Calculated properties

DFT-r2SCAN predicts that SrTiSn3 [#194] has a calculated band-gap energy of 0.00 eV.

DFT-HSE06 gives Cs2AgCaCl6 [P4/mmm] a calculated band-gap energy of 0.00 eV.

DFT-HSE06 gives C18H10Cl2 [#2] a calculated band-gap energy of 1.69 eV.

DFT-HSE06 gives LaPd5As [#123] a calculated band-gap energy of 0.00 eV.